Calculated properties

hybrid DFT (HSE06) predicts that platinum substituting for hafnium (Pt_Hf) in HZO in Cmmm (remark: spin-orbit coupling matters here, and is left out; less sure for a partly filled d or f shell; a charge may not be stable; the host's gap may be too narrow) has a transition level above valence band (0/-1) of 3.30 eV, a transition level below conduction band (0/-1) of 2.05 eV, a transition level above valence band (-1/-2) of 3.41 eV and a transition level below conduction band (-1/-2) of 1.95 eV.